First-principles data

Compound  Space group  System  Theory  Remark  Result
cesium thallium indium chloride CsTlIn2Cl4  P2/m  -  HSE06  -  computed minimum direct band gap 3.162 eV
BeAg2GeSe4  I-4  -  PET-OMat-S (machine-learned potential)  -  bulk modulus B 53 GPa
Ta-Ni-Al compound Ta2NiAl3  R-3m  -  MACE-MPA-0 (machine-learned potential)  -  lowest zone-centre optic mode frequency (negative when imaginary) 102.5 cm-1
ordered TiGe0.5Si0.5  Amm2  -  PBEsol  -  bulk modulus B 117 GPa
Pt8Pd2ZnHg  I4/mmm  -  PBEsol  -  E_form -0.08 eV/atom
MgHgO2  R-3m  +1.2% uniaxial strain along [0001]  r²SCAN  doubtful: two programs disagree under PBEsol  shortest O–neighbor distance in the first coordination shell 2.007 angstrom
lithium ruthenium fluoride LiRuF6  P312  -1.2% equibiaxial strain in (0001)  HSE06  -  unit-cell edge length a 4.894 angstrom; c-axis length 4.680 angstrom; ρ 3.798 g cm⁻³; average nearest-neighbor distance ⟨d_NN⟩ 1.883 angstrom; shortest Ru–neighbor distance in the first coordination shell 1.854 angstrom; distance from Ru to its farthest first-shell neighbor 1.854 angstrom
ordered In0.5Ga0.25Al0.25Sb0.25As0.5P0.25  Cm  -  SevenNet-l3i5 (machine-learned potential)  -  E_form -0.27 eV/atom
stannite BeCu2SnSe4  -  -  r²SCAN  -  E_form -0.47 eV/atom
Cu2TeF6  P-31m  -  LDA+U  without LO-TO splitting  ω_max(Γ) 401 cm-1
potassium hafnium niobium oxide K2HfNbO6  Fm-3m  -  LDA  -  E_form -2.89 eV/atom
Ba2TiOS3  Immm  -  r²SCAN  doubtful: two programs disagree under PBEsol; without LO-TO splitting  ω_max(Γ) 352 cm-1